- bixbyite In2O3, pair made of a F interstitial and a Hf atom occupying an In lattice site, charge +1, spin 1/2, on the In site with 6 O at a mean 2.19 Å, about C1 symmetry, nucleus: In with 6 O at 2.11 to 2.24 Å, 4.61 Å from the atom with the most spin: hybrid DFT (HSE06) (remark: a lower, rearranged state exists) ¹¹⁵In nuclear quadrupole coupling constant 110 MHz, η_Q 0.84, ∫(ρ↑ − ρ↓) dV over the atom's Voronoi cell 0.000 electrons, s-projected spin magnetization within the atom's PAW sphere -0.001 electrons, integrated d spin density inside the atomic PAW sphere 0.001 electrons
- Ga1 In1 O4 Zn1 (P2/m), pair made of a W atom occupying an In lattice site and a Mg atom occupying a Zn lattice site, Ga and Zn ordered in rows, charge +2, spin 1/2, on the In site with 6 O at a mean 2.19 Å, about C1 symmetry, nucleus: In with 6 O at 2.13 to 2.29 Å, 3.35 Å from the atom with the most spin, mean of 2 alike: PBEsol on HSE06 geometries (remark: sensitive to the k-mesh) ¹¹⁵In nuclear quadrupole coupling constant 158 MHz, ∫(ρ↑ − ρ↓) dV over the atom's Voronoi cell 0.025 electrons